DFT results

- CaVO3 [Cmcm]: GGA-PBEsol magnetization M 0.20 μ_B/atom
- SrCu2O3 [Cmmm], -3.6% (010) biaxial strain: r²SCAN+D3(BJ) density of states within about 0.2 eV of the Fermi energy 0.321 states/eV per atom
- InGaSc2N4 [P3m1]: r²SCAN+rVV10 (remark: doubtful: it includes the strain energy of another functional's geometry) formation energy per atom -1.16 eV per atom
- Ba2NdSbO6 [R-3]: r²SCAN+D3(BJ) (remark: 4f moments left out) magnetization M 0.00 μ_B/atom